Calculated properties

We ran HSE06 on r2SCAN geometries on an O atom (neighbours Ga at 1.85 Å (which has 4 O), Ga at 1.87 Å (4 O), Zn at 2.07 Å (5 O); 2.59 Å from the defect) at interstitial H (charge -1; as H on metal; nearest metals Zn at 1.7 Å, Zn at 1.7 Å, Ga at 2.6 Å, Ga at 3.0 Å and Zn at 3.4 Å) in amorphous Ga-Zn oxide (Ga:Zn = 1:1) (remark: such values missed their lab check; a learned potential made the glass; the structure isn't a minimum in HSE06; usually not the lowest form at this charge) and found that its ¹⁷O quadrupole coupling constant (C_Q) is 5.72 MHz and its η (EFG) is 0.03. When an O atom (of a hydroxyl; neighbours Ga at 1.84 Å (which has 4 O), Ga at 1.93 Å (5 O); H at 1.008 Å; 1.01 Å from the defect) at interstitial H (charge +1; as a hydroxyl; nearest metals Ga at 2.3 Å, Ga at 2.5 Å, Ga at 2.5 Å, Ga at 2.7 Å and Zn at 2.8 Å) in amorphous Ga-Zn oxide (Ga:Zn = 2:1) is calculated with HSE06 on r2SCAN geometries (remark: such values missed their lab check; a learned potential made the glass; includes a lasting rearrangement of the glass), the ¹⁷O quadrupole coupling constant (C_Q) is 6.57 MHz and the η (EFG) is 0.36. We ran r2SCAN on an O atom (bonded to 2 In and 1 Ga; 2.96 Å from the defect) at an O vacancy with one H 4.2 Å away (charge -1; as H on metal; the missing O was bonded to 2 In, 1 Ga and 1 Zn; the metals nearest to the vacant site are In at 1.6 Å, In at 2.0 Å, Zn at 2.2 Å, Ga at 3.3 Å and Ga at 3.4 Å) in amorphous InGaZnO4 (remark: such values missed their lab check; a learned potential made the glass; metals trap two of the electrons, and in HSE06 such forms are almost never as stable as charge +1) and found that its ¹⁷O quadrupole coupling constant (C_Q) is 6.07 MHz and its η (EFG) is 0.33. We ran r2SCAN on an O atom (bonded to 1 In, 1 Ga and 1 Zn; 3.87 Å from the defect) at interstitial H (charge -1; as a hydroxyl; nearest metals Ga at 2.4 Å, Ga at 2.7 Å, In at 2.8 Å, In at 3.0 Å and Ga at 3.1 Å) in amorphous In-Ga-Zn oxide (In:Ga:Zn = 1:4:1) (remark: such values missed their lab check; a learned potential made the glass; metals trap two of the electrons, and in HSE06 such forms are almost never as stable as charge +1) and found that its ¹⁷O quadrupole coupling constant (C_Q) is 5.31 MHz and its η (EFG) is 0.25.